Calculated properties

[DFT-r2SCAN] S-substituted InAs (F-43m, 3.7% S occupancy on the As site, 6.6×10²⁰ cm⁻³), periodic dopant array, charge state q = 0, cell fixed to the undoped r2SCAN+rVV10 lattice, no SOC (remark: not checked against measurements): rms electron–defect scattering matrix element of the dopant multiplied by supercell volume Ω, for q = 0.60 Å⁻¹ at 1.21 eV from the conduction band edge = 130 eV Å³